DFT results

r2SCAN run on 4H-SiC, Mg incorporated on the Si sublattice paired with O in an interstitial position, 4H polytype, charge -2, C1 symmetry, atom: the defect's O, with 1 C, 1 Si and 1 Mg as neighbours finished: largest wavenumber from the one-atom partial Hessian (rest of the lattice frozen) = 998 cm-1, single-atom vibrational frequency along the axis of intermediate stiffness with all other atoms frozen = 607 cm-1, lowest principal Einstein frequency of the atom with the rest of the lattice held fixed = 219 cm-1
PBEsol at r2SCAN's lattice run on beta-Si3N4, C incorporated on the N sublattice paired with P incorporated on the Si sublattice, charge +1, Cs symmetry, atom: the defect's C, with 1 P and 2 Si as neighbours finished: largest wavenumber from the one-atom partial Hessian (rest of the lattice frozen) = 916 cm-1
r2SCAN run on Si, substitutional N atom paired with a substitutional Zn atom, charge -1, C3v symmetry, atom: the defect's N, with 3 Si as neighbours finished: largest wavenumber from the one-atom partial Hessian (rest of the lattice frozen) = 576 cm-1, single-atom vibrational frequency along the axis of intermediate stiffness with all other atoms frozen = 571 cm-1, lowest principal Einstein frequency of the atom with the rest of the lattice held fixed = 326 cm-1
r2SCAN run on monoclinic HfO2 (P2_1/c), N incorporated on the O sublattice paired with Ti incorporated on the Hf sublattice, charge +3, at a 3-fold site of O, C1 symmetry, atom: the defect's N, with 2 O, 1 Ti and 2 Hf as neighbours (remark: the structure may be metastable in r2SCAN) finished: largest wavenumber from the one-atom partial Hessian (rest of the lattice frozen) = 755 cm-1, single-atom vibrational frequency along the axis of intermediate stiffness with all other atoms frozen = 678 cm-1, lowest principal Einstein frequency of the atom with the rest of the lattice held fixed = 549 cm-1
PBEsol at r2SCAN's lattice run on alpha-quartz SiO2, F in an interstitial position, charge -1, C1 symmetry, atom: the defect's F, with 1 Si as neighbours finished: largest wavenumber from the one-atom partial Hessian (rest of the lattice frozen) = 525 cm-1
r2SCAN run on sapphire (Al2O3), C incorporated on the Al sublattice paired with C incorporated on the O sublattice, charge +3, C1 symmetry, atom: the defect's C with the shorter distance to its nearest O, with 3 O and 1 C as neighbours (remark: the structure may be metastable in r2SCAN) finished: largest wavenumber from the one-atom partial Hessian (rest of the lattice frozen) = 1139 cm-1, single-atom vibrational frequency along the axis of intermediate stiffness with all other atoms frozen = 984 cm-1, lowest principal Einstein frequency of the atom with the rest of the lattice held fixed = 732 cm-1
r2SCAN run on wurtzite AlN (P63mc), Be on Al's site next to C on N's site, charge 0, C3v symmetry, atom: the defect's C, with 3 Al as neighbours finished: largest wavenumber from the one-atom partial Hessian (rest of the lattice frozen) = 722 cm-1, single-atom vibrational frequency along the axis of intermediate stiffness with all other atoms frozen = 721 cm-1, lowest principal Einstein frequency of the atom with the rest of the lattice held fixed = 412 cm-1
r2SCAN run on ordered Hf0.5Zr0.5O2 (Pc), N incorporated on the O sublattice, polar orthorhombic phase, Hf and Zr in alternate (001) planes, charge -1, at a 4-fold site of O, C1 symmetry, atom: the defect's N, with 2 Hf, 2 Zr and 3 O as neighbours finished: largest wavenumber from the one-atom partial Hessian (rest of the lattice frozen) = 682 cm-1, single-atom vibrational frequency along the axis of intermediate stiffness with all other atoms frozen = 597 cm-1, lowest principal Einstein frequency of the atom with the rest of the lattice held fixed = 541 cm-1
r2SCAN run on Ge, substitutional N atom paired with H in an interstitial position, at the measured lattice, charge 0, C3v symmetry, atom: the defect's H, with 1 N as neighbours finished: largest wavenumber from the one-atom partial Hessian (rest of the lattice frozen) = 2573 cm-1, single-atom vibrational frequency along the axis of intermediate stiffness with all other atoms frozen = 1063 cm-1, lowest principal Einstein frequency of the atom with the rest of the lattice held fixed = 1063 cm-1
r2SCAN run on 2H-MoS2 (P63/mmc), C on S's site next to a vacancy of S, 2H polytype, at the measured lattice, charge -2, C3v symmetry, atom: the defect's C, with 3 Mo as neighbours finished: largest wavenumber from the one-atom partial Hessian (rest of the lattice frozen) = 686 cm-1, single-atom vibrational frequency along the axis of intermediate stiffness with all other atoms frozen = 679 cm-1, lowest principal Einstein frequency of the atom with the rest of the lattice held fixed = 457 cm-1
RPBE at r2SCAN's lattice run on c-BN, Si incorporated on the B sublattice paired with a missing B atom, charge -1, Cs symmetry, atom: the defect's Si, with 4 N as neighbours finished: largest wavenumber from the one-atom partial Hessian (rest of the lattice frozen) = 750 cm-1
r2SCAN run on C (Fd-3m), substitutional Si atom paired with H in an interstitial position, charge -1, C3v symmetry, atom: the defect's H, with 1 Si and 3 C as neighbours finished: largest wavenumber from the one-atom partial Hessian (rest of the lattice frozen) = 2725 cm-1, single-atom vibrational frequency along the axis of intermediate stiffness with all other atoms frozen = 1863 cm-1, lowest principal Einstein frequency of the atom with the rest of the lattice held fixed = 1851 cm-1